Simulation summary

compound; symmetry; functional; lowest ω_opt(Γ) (< 0 if imaginary) [cm^-1]
Ag₂P₂O₇; C2/m; PBEsol; 52.29